Simulation summary

Gadox (Gd₂O₂S), (101̄1) surface plane, 8.9 Å thick by HISS (remark: doubtful: it includes the strain energy of another functional's geometry) → surface energy σ 1.80 J m-2
In₂SbBi(1 1 0) slab [I4̄2d, #122], 7.0 Å thick by PET-OMAD-S (machine-learned potential) → surface energy σ 0.37 J m-2
IrCo₃Ni₂(112̄0) slab [P3m1, #156], 7.7 Å thick by hybrid DFT (HSE06) (remark: doubtful: it includes the strain energy of another functional's geometry) → surface energy σ 1.86 J m-2
Rh₅Si₃(0 1 0) slab [Pbam, #55], 15.2 Å thick by WC (remark: doubtful: it includes the strain energy of another functional's geometry) → surface energy σ 2.23 J m-2
CdZnSe2 [R3m], (11-20) surface, 10.3 Å film by SOGGA (remark: doubtful: it includes the strain energy of another functional's geometry) → surface energy σ 0.33 J m-2
LiCrSe2 [R-3m], (11-20) surface, 7.3 Å film by r²SCAN+rVV10 → surface energy σ 0.99 J m-2
ZrPt4Pd [Cmcm], (010) surface, 5.9 Å film by DFT (LDA) (remark: doubtful: it includes the strain energy of another functional's geometry) → surface energy σ 2.81 J m-2
Ti2CoZn [P4/mmm], (110) surface, 4.2 Å film by SOGGA (remark: doubtful: it includes the strain energy of another functional's geometry) → surface energy σ 2.06 J m-2
Hf₆CuZn₅(0 0 1) slab [Immm, #71], 6.9 Å thick by SevenNet-0 (machine-learned potential) → surface energy σ 1.63 J m-2
Cs₂CuMnCl₆(1 0 0) slab [I4/mmm, #139], 14.4 Å thick by DFT-PBEsol → surface energy σ 0.12 J m-2
MoCo₂Al(1 1 0) slab [P4/mmm, #123], 3.8 Å thick by DFT (LDA) (remark: doubtful: it includes the strain energy of another functional's geometry) → surface energy σ 3.01 J m-2
Cu₂SiS₃(1 0 0) slab [Cmc2₁, #36], 5.4 Å thick by PET-MAD-S 1.6+D3(BJ) (machine-learned potential) → surface energy σ 0.49 J m-2